Simulation summary

rhombohedral Ca4 Mg1 Te5 (R-3m, no. 166), (11-20) surface plane, 8.8 Å film / r²SCAN / surface energy per unit area: 0.61 J m-2
orthorhombic Ge2 Si5 Sn1 (Pmm2, no. 25), neutral vacant silicon site (Va_{Si}) (next to 2 Ge and 2 Si), 32-atom cell / r²SCAN / mean radial shift ⟨Δr⟩ of the defect's first neighbours (negative if inward): -0.084 Å / largest displacement of a host atom: 0.155 Å